First-principles data

In₃Ag₂, film, in (0001) orientation,, about 12 Å thick, with antimony in place of the outermost indium by r2SCAN+rVV10 (remark: doubtful) → workfunction 4.44 eV
NiFeBeSi (space group F4̄3m, No. 216), (110) slab, 9.5 Å thick film by DFT (PBEsol) (remark: doubtful) → workfunction 5.15 eV
CrB₂, film, in (112̄0) orientation,, ~7 Å thick by r2SCAN meta-GGA (remark: doubtful) → workfunction 5.63 eV
TiVSi4 (space group F222), (110) surface, 6.1 Å film by DFT (PBEsol) → workfunction 4.26 eV
ordered FeS₀.₅Se₀.₅ (space group P4mm, No. 99), atomically thin sheet, 1-layer by rev-vdW-DF2 (remark: doubtful) → workfunction 4.57 eV
Pb3SiC2 (space group P3m1), sheet, 1 layer by rev-vdW-DF2 (remark: doubtful) → workfunction 4.67 eV
WSiC₂ (space group R3m, No. 160), (112̄0) slab, 9.3 Å thick film by WC → workfunction 4.58 eV
BiP (space group R3m, No. 160), (112̄0) slab, 8.1 Å thick film by DFT (PBEsol) → workfunction 3.99 eV
ordered NiGe₀.₅Si₀.₅ (space group Pmc2₁, No. 26), (010) slab, 17.2 Å thick film by DFT-LDA → workfunction 4.47 eV
cubic ScB₁₂, (001) slab, 3.7 Å thick film by PW91 → workfunction 5.90 eV
Al₂CoIr, film, in (110) orientation,, ~8 Å thick by DFT (PBE) → workfunction 4.98 eV
HfSiC₂ (space group R3m, No. 160), (112̄0) slab, 5.0 Å thick film by WC → workfunction 3.48 eV